According to r2SCAN+rVV10//rev-vdW-DF2, CH3NC(CH3)NCH2* → CH3NC(CH3)NCH* + H* on Ru(10-11) (remark: the same calculation in rev-vdW-DF2 missed its lab check) has a transition-state energy relative to the adsorbed reactant of 0.26 eV and a transition-state energy referenced to the vapor-phase reactant of -3.91 eV.
According to RPBE//rev-vdW-DF2, the decomposition of surface-bound MoBr4 to surface-bound MoBr3 and Br on Mo(110) with 5.3 coadsorbed I atoms per nm² (1.12 nm² of surface per periodic cell) (remark: the layer rearranges into a higher form than its reference, and a lower one may exist; the barrier may be too high, as the path starts above the reactants' lowest state; the barrier may be too low, as DFT didn't follow the whole path) has a transition-state energy relative to the adsorbed reactant of 1.17 eV and a reverse activation energy relative to the separately adsorbed products of 1.90 eV.